DFT results

compound  space group  case  functional  remark  result
FeB-type YNi(211)  -  spin polarisation off  r²SCAN  -  E_vac − E_F 3.25 eV
L10 PtZn  -  neutral Zn vacancy (V_Zn)  r²SCAN  -  vacancy-induced change in total magnetic moment 0.00 μ_B
SnNbO4  C2/c  -  r²SCAN  -  enthalpy of formation -2.34 eV/atom
HfNi2Si2  I4/mmm  -  r²SCAN  -  modulus of rigidity 86 GPa; Young's modulus E 225 GPa
BaNd2Cr2O7  I4/mmm  -  r²SCAN  -  modulus of rigidity 101 GPa; Young's modulus E 252 GPa
SrCaAg  C2/m  -  r²SCAN  -  volumetric mass density 3.67 g/cm³; formation energy ΔE_cp relative to the most competing phases 13 meV atom⁻¹; E_coh 2.45 eV/atom; density of states at the Fermi energy 0.69 per eV per atom
Hf2ZrN2  R-3m  -  r²SCAN  -  γ (most stable face and termination) 1.71 J/m²; work function Φ for the most stable facet and termination 3.30 eV
HoScO3  Pnma  (121) surface  r²SCAN  -  surface energy 1.36 J/m²
Cd6PdO8  Fm-3m  -  r2SCAN+rVV10  -  modulus of rigidity 51 GPa; Young's modulus E 136 GPa
Ir2Hg2B  Cmcm  -  r²SCAN  -  volumetric mass density 17.40 g/cm³; formation energy ΔE_cp relative to the most competing phases 209 meV atom⁻¹; E_coh 4.19 eV/atom; density of states at the Fermi energy 0.30 per eV per atom
SrPd3Bi2(20-1)  C2/m  -  the study of adsorption in HSE06 (starting from r2SCAN's structures)  -  ΔE_S* (HSE06) -1.28 eV
Pb2CdTeO6(100)  P21/c  -  r²SCAN  about 0.5 eV less on a face of like energy  semilocal ionization energy 5.98 eV; χ (semilocal DFT) 3.47 eV